Simulation summary

With r²SCAN, we obtain for Pd4YSrBa2 (Pmm2) a net magnetic moment μ of 0.0 μB/atom.
With r²SCAN, we obtain for GdK5O4 (Pmmn) (remark: the magnetic order is undecided) a net magnetic moment μ of 0.7 μB/atom.
Calculations on ZnBe3Po2Te2 (Pm) with r2SCAN+rVV10 yield a net magnetic moment μ of 0.0 μB/atom.
With r²SCAN, we obtain for Al6Sm2H (Amm2) (remark: 4f moments left out) a net magnetic moment μ of 0.0 μB/atom.
With r²SCAN, we obtain for GaPt5P (P4/mmm) a net magnetic moment μ of 0.0 μB/atom.
With r2SCAN+rVV10, we obtain for CaCdClF3 (P4/nmm) a net magnetic moment μ of 0.0 μB/atom.
Calculations on ErLi3Cl6 (P321) with r2SCAN+rVV10 (remark: 4f moments left out) yield a net magnetic moment μ of 0.0 μB/atom.
Calculations on Pt2AuGa (P4/mmm) with r²SCAN yield a net magnetic moment μ of 0.0 μB/atom.
With GGA-PBE, we obtain for Pb2Y (Cmcm) a net magnetic moment μ of 0.0 μB/atom.
Calculations on Rh2SrP2 (I4/mmm) with GGA-PBE yield a net magnetic moment μ of 0.0 μB/atom.
Calculations on Cu4PdHo (Cmmm) with r²SCAN (remark: 4f moments left out) yield a net magnetic moment μ of 0.0 μB/atom.
With r²SCAN, we obtain for BeLiN (P21/c) a net magnetic moment μ of 0.0 μB/atom.
With r²SCAN, we obtain for NaCsO (P4/nmm) a net magnetic moment μ of 0.0 μB/atom.
Calculations on CsCl-type RuHf with GGA-PBE yield a net magnetic moment μ of 0.0 μB/atom.
Calculations on alpha-cesium lead iodide (Pm-3m) with r2SCAN+rVV10 yield a net magnetic moment μ of 0.0 μB/atom.
With r²SCAN, we obtain for Pt3IrBa4 (P-3m1) a net magnetic moment μ of 0.0 μB/atom.
With r2SCAN+rVV10, we obtain for B2 PtSc a net magnetic moment μ of 0.0 μB/atom.
With r2SCAN+U, we obtain for Ba5Ni3Ga2O14 (P-3m1) a net magnetic moment μ of 0.0 μB/atom.
With r²SCAN, we obtain for W2BS2 (P63/mmc) a net magnetic moment μ of 0.0 μB/atom.
Calculations on Pb2Mg2Ba (I4/mmm) with r²SCAN yield a net magnetic moment μ of 0.0 μB/atom.
Calculations on copper vanadium selenide (P-43m) with r2SCAN+rVV10 yield a net magnetic moment μ of 0.0 μB/atom.
Calculations on Na2ZrBr6 (R-3) with rev-vdW-DF2 yield a net magnetic moment μ of 0.0 μB/atom.
With GGA-PBE, we obtain for SnZrNi2 (Fm-3m) a net magnetic moment μ of 0.0 μB/atom.
Calculations on antiperovskite SnFe3C with r²SCAN yield a net magnetic moment μ of 0.0 μB/atom.
With r2SCAN+rVV10, we obtain for Sr2InN (Cmcm) a net magnetic moment μ of 0.0 μB/atom.
With r²SCAN, we obtain for Be4BaO5 (C2/m) a net magnetic moment μ of 0.0 μB/atom.
Calculations on Ga2Se2S (Cc) with r2SCAN+rVV10 yield a net magnetic moment μ of 0.0 μB/atom.
With r2SCAN+rVV10, we obtain for Ca2Mg2CuP3 (P-6m2) a net magnetic moment μ of 0.0 μB/atom.
Calculations on PdLi2H (P3m1) with r²SCAN yield a net magnetic moment μ of 0.0 μB/atom.
With r²SCAN, we obtain for Ni2CeBaN2 (Pmn21) a net magnetic moment μ of 0.1 μB/atom.
With GGA-PBE, we obtain for In2Hg5Te8 (I-4m2) a net magnetic moment μ of 0.0 μB/atom.
Calculations on Lu3CSb (Pm-3m) with r²SCAN yield a net magnetic moment μ of 0.0 μB/atom.